A two-dimensional (2D) nanosheet of Pt₃SeS₅ was studied in revPBE (remark: doubtful: it includes the strain energy of another functional's geometry), where its mixing energy relative to isostructural PtSe₂ and PtS₂ sheets equals 4.806 meV per atom.